DFT results

Calculations on a suspended 1.02 nm diameter [100]-oriented nanowire of AlNb3 (space group Pm-3n) (24-atom Al6Nb18 repeat unit) with RPBE on rescaled r2SCAN geometries (remark: this method missed its lab check on elements' work functions) yield a work function Φ of 3.78 eV.
With PBEsol on rescaled r2SCAN geometries, we obtain for a free-standing (110) slab, 1.17 nm thick, of Nb (space group Im-3m) (5 layers of atoms, upper face decorated with ordered oxygen adatoms at an areal density of 6.4 nm⁻²) (remark: this method missed its lab check on elements' work functions) a mean work function φ (upper and lower surfaces) of 4.70 eV.
Calculations on a free-standing (111) slab, 0.49 nm thick, of AlSc (space group Pm-3m) (5 atomic layers, symmetric Al termination) with RPBE on rescaled r2SCAN geometries (remark: this method missed its lab check on elements' work functions; partly reconstructed from the ideal cut) yield a work function Φ of 3.24 eV.
With rev-vdW-DF2, we obtain for an adlayer of CH3O on Co/Si-terminated CoSi2(110) (1.21 nm² cell) (remark: the surface itself rearranges; at best metastable in rev-vdW-DF2; may be far too high, as forms that rebuild the surface were set aside) a Φ at 13.2 adsorbates per nm² of 2.57 eV and a mean Bader charge per adsorbate at 13.2 per nm² of -0.84 e.
With rev-vdW-DF2//r2SCAN+rVV10, we obtain for bare Au(100) following chlorine adsorption, 8.9 × 10¹⁴ cm⁻² Cl added (periodic surface cell, 1.34 nm² in area) (remark: a rebuilt layer, which a real surface needn't reach; r2SCAN+rVV10 missed its lab check on level shifts) a Φ of 6.81 eV and a work function change relative to the unmodified surface of 1.51 eV.
Calculations on a free-standing (001) slab, 1.43 nm thick, of Al3Ru2 (space group I4/mmm) (10 atomic planes, both surfaces ending in Al 1.26 Å above the adjacent Ru plane as cut) with RPBE on rescaled r2SCAN geometries (remark: this method missed its lab check on elements' work functions) yield a work function Φ of 3.23 eV.
Calculations on a suspended 0.45 nm diameter [0001]-oriented nanowire of IrAl3 (space group P63/mmc) (8-atom Al6Ir2 repeat unit) with r²SCAN (remark: this method missed its lab check on elements' work functions; partly reconstructed from the ideal cut; magnetic here, unlike the bulk, perhaps spuriously) yield a work function Φ of 4.19 eV.
With RPBE on rescaled r2SCAN geometries, we obtain for a free-standing 2.84 nm thick (10-10) film of Ni2Al3 (space group P-3m1) (25 atomic layers, both faces Al-terminated) (remark: this method missed its lab check on elements' work functions) a work function Φ of 3.91 eV.